[HSE06 with spin-orbit coupling] SrInCl₃ (space group No. 63): E_inv (HSE06, negative for inverted bands) = 4.37 eV, HSE06 band gap including spin–orbit coupling = 4.03 eV, HSE06 topological band gap = 0.00 eV
[r2SCAN, with independent particles] Hg₆Tl (space group No. 123): imaginary part of the film's refractive index at 193 nm = 1.05, thin-film refractive index (n) at λ = 193 nm = 0.67
[r²SCAN] half-Heusler ThPtSn, temperature: 600, carriers: holes, doping: 19: second-best-axis μ_p at 600 K computed with AMSET = 149 cm2/V·s, polar optical phonon (POP) fraction of intrinsic hole scattering at 600 K = 84 %, polar optical phonon scattering rate of holes in the pure crystal at 600 K = 18.2 per ps, AMSET-calculated mobility at 600 K for a hole concentration of 10¹⁹ cm⁻³ = 116 cm2/V·s, AMSET electrical conductivity at 600 K for a hole concentration of 10¹⁹ cm⁻³ = 186 S/cm, p-type PF_max (AMSET, best axis, 600 K) = 156.1 μW/(cm K²)
[r²SCAN] TaTc(210) surface (space group No. 221): work function Φ = 4.06 eV